Computed values

Task: estimate the optB88-vdW result for the (010) surface of Mg2Pd3Zn4 in C2/m (5.9 Å film).
Answer: work function φ 4.00 eV

Q: What does HSE06 give for orthorhombic Th2Tl2Au2Se5S in Amm2, orthorhombic?
A: The energy at which optical absorption first reaches 10 per micrometre is 2.949 eV, the R(589 nm) is 29.62 %, the real part of the complex refractive index at 589 nm is 3.388, the imaginary part of the refractive index at 589 nm is 0.000, the real part of the complex refractive index at 193 nm is 1.820 and the imaginary part of the refractive index at 193 nm is 2.012.

Q: What does LDA give for orthorhombic CoCuAgAl2 in Cmcm, orthorhombic (remark: doubtful: it includes the strain energy of another functional's geometry)?
A: The formation energy from the elements is 0.16 eV per atom.

Q: What does HSE06 give for trigonal Sn6Ge5Si in P3m1, trigonal?
A: The DOS within ~0.4 eV of EF is 0.110 states/eV per atom.

Q: What does LAK give for a (111)-oriented surface of cubic Cs2PoI6 in Fm-3m, cubic (20.3 Å film)?
A: The electron affinity χ is 3.93 eV.

Task: estimate the PBEsol result for a Sb_S center in a sheet of SnS2 (1 in 24).
Answer: total spin magnetic moment of the cell 1 μB and largest local magnetic moment (spin contribution) 0.183 μB

Task: estimate the r2SCAN+rVV10 result for a (110)-oriented surface of orthorhombic SrMgGe3 in Cmcm, orthorhombic (8.5 Å film).
Answer: DOS within ~0.2 eV of EF 0.284 states/eV per atom

Task: estimate the r2SCAN result for a Zr_Hf center in rhombohedral Hf2CSn in R-3m, rhombohedral (1 in 14).
Answer: substitutional energy -0.13 eV

Task: estimate the HSE12s result for a (110)-oriented surface of tetragonal Sc3Au2Cu in P4/mmm, tetragonal (4.7 Å film) (remark: doubtful: it includes the strain energy of another functional's geometry).
Answer: surface formation energy 1.26 J m-2

Task: estimate the HSEsol result for Ge substituting for Se in cinnabar-type HgSe in P3221 (1 in 12).
Answer: theoretical maximum bandgap in the neighbourhood of the Fermi energy 0.591 eV and theoretical HOMO-LUMO energy gap ΔEHL 0.591 eV
Experimentally, undoped HgSe (F-43m) has a band gap of 0.0 eV (zero-gap material).

Q: What does PBEsol give for a (101)-oriented surface of tetragonal PtAl4Ge in P4/mmm, tetragonal (3.4 Å film)?
A: The theoretical bandgap energy is 0.00 eV.

Task: estimate the LDA result for a (101)-oriented surface of tetragonal CaCu8As4 in I4/m, tetragonal (10.7 Å film).
Answer: work function φ 5.03 eV

Q: What does OFR2 give for a Fe_Si⁰ center in L21 ZrFe2Si (32-atom cell) (remark: doubtful: the moment doesn't fit the electron count, so bands are partly filled on this k-mesh)?
A: The total spin magnetic moment of the cell is 4.972 μB and the largest local magnetic moment (spin contribution) is 3.055 μB.

Task: estimate the rMS-RPBEl result for vanadium on a lattice site in BC8 Si (1 in 64) (remark: doubtful: it includes the strain energy of another functional's geometry).
Answer: substitutional energy 1.50 eV

Task: estimate the r2SCAN result for HfZrCSb in P63mc.
Answer: length of lattice vector a 3.438 Å and cell length c 13.80 Å

Task: estimate the r2SCAN result for a Vac_Se⁰ center (site 5 of 5) in trigonal ZrTa2Pt2Se10 in P-3m1, trigonal (45-atom cell).
Answer: DOS within ~0.4 eV of EF 0.323 states/eV per atom